compound  symmetry  theory  dNN(Cu–Ga) [Å]  dNN(Ga–Ga) [Å]  dNN(Y–Ga) [Å]
Ga₃CuY₃  C2/m, #12  r2SCAN meta-GGA  2.48  2.57  3.02